Al(CH3)3* dissociation to Al(CH3)2* and CH3* on the Al-terminated Al3Ta(110) surface at a precoverage of 17.9 Ta nm⁻², supercell area of 1.4 nm²
functional: optB88-vdW//rev-vdW-DF2
remark: this method puts whole depositions too far uphill; an adsorbed state may be short-lived; it may split as it lands
reaction energy (each species adsorbed separately): -0.77 eV

one Y atom on suspended single-layer 1H-MoSe2 with a vacancy cluster of one Mo plus three nearest-neighbour Se atoms, cut from the top face, adsorbed from below
functional: r²SCAN+rVV10
remark: this method missed its lab check
height above the sheet's mid-plane: -1.62 Å

amorphous InGaZnO_x (In/Ga/Zn molar ratio 1/4/1), O atom (bonded to 3 Ga; 2.56 Å from the defect) at an O vacancy holding one H (charge +1; as H on metal; the missing O was bonded to 2 Ga and 1 Zn; nearest metals Zn at 1.6 Å, Ga at 1.7 Å, Ga at 3.1 Å, Ga at 3.1 Å and Ga at 3.3 Å)
functional: LAK on r²SCAN geometries
remark: such values missed their lab check; a learned potential made the glass
quadrupole coupling C_Q of ¹⁷O: 5.10 MHz

BiSbTe3 in P2/m, Hf substituting for Sb, ordered phase of the alloy
functional: r²SCAN+rVV10
distance from the Hf atom to its nearest neighbour, Te (charge +1): 2.91 Å
displacement of the Hf atom from the lattice site (charge +1): 0.16 Å